DFT results

| Crystal | Case | Theory | Remark | Result |
|---|---|---|---|---|
| Si vacancy near the SiO2/4H-SiC(0001) and (000-1) interfaces | 0.7 Å into the 4H-SiC from interface 1, the Si face, (0001), of 4H-SiC against SiO2, at a site bonded to 3 C + 1 O | HSE06 hybrid DFT | one site in one model; not converged with the cell's size; this method missed its lab check | defect effective U parameter centered on charge state -3 0.62 eV |
| an interstitial O2 molecule in amorphous InGaZnO4 | at a site beside a void where it rests at charge 0 as a triplet O2 molecule, with O bonded to no metal, and O bonded to no metal | r2SCAN meta-GGA | a learned potential made the glass; not checked against measurements, and a related check on crystals missed; one site in one model | correlation energy U including structural relaxation 0.84 eV |